Simulation summary

We ran PBEsol on hexagonal Ga3PAs2 (P63mc) (-0.8% (10-10) biaxial strain) and found that its m_h* (harmonic average over directions) is 0.143 m_0, its strain energy is 1.693 meV per atom and its mean in-plane stress (negative in compression) is -1.354 GPa. We ran MACE-MPA-0+D3(BJ) (machine-learned potential) on trigonal ordered ScIn0.5Ga0.5O3 (P-3m1) and found that its elastic modulus C44 is 65.58 GPa.